Simulation summary

Calculations on a Pca2_1 HfO₂ (001) slab in vacuum (3 cation layers) (bare slab, polar direction along c) with r2SCAN+rVV10 (remark: not checked against measurements; it may have no barrier to the lower form; only metastable) yield an average bond length of 2-fold coordinated O at the negative polar surface of 1.95 Å, an average Bader charge of O bonded to 2 cations at the negative polar face of -1.19 e, an average bond length of 3-fold coordinated O at the negative polar surface of 2.17 Å and an average Bader charge of O bonded to 3 cations at the negative polar face of -1.33 e.

With r2SCAN+rVV10, we obtain for an m-Hf₀.₅Zr₀.₅O₂ (1̄11) slab in vacuum (P21/c, 3 cation layers) (ordered in alternate Hf and Zr planes, lattice relaxed in the film plane, areas from the initial cut, zero adsorbate coverage) (remark: not checked against measurements) an average metal–oxygen bond distance for surface O bonded to 2 cations of 1.97 Å, a ⟨q_Bader⟩ of surface O_2c of -1.20 e, an average metal–oxygen bond distance for surface O bonded to 3 cations of 2.12 Å, a ⟨q_Bader⟩ of surface O_3c of -1.33 e, an average metal–oxygen bond distance for surface O bonded to 4 cations of 2.18 Å and a ⟨q_Bader⟩ of surface O_4c of -1.36 e.

With r2SCAN+rVV10, we obtain for a Pca2_1 ZrO₂ (001) slab in vacuum (6 cation layers) (polar axis c, with 1 × (O²⁻ added on the positive face and O²⁻ taken off on the negative face) per 27 Å² cell, faces named by its polarization as cut) (remark: not checked against measurements; the film left that phase as it relaxed, and what it became depends on the search) an average bond length of 2-fold coordinated O at the negative polar surface of 2.04 Å, an average Bader charge of O bonded to 2 cations at the negative polar face of -1.28 e, an average bond length of 3-fold coordinated O at the negative polar surface of 2.06 Å, an average Bader charge of O bonded to 3 cations at the negative polar face of -1.29 e, an average bond length of 4-fold coordinated O at the negative polar surface of 2.25 Å and an average Bader charge of O bonded to 4 cations at the negative polar face of -1.38 e.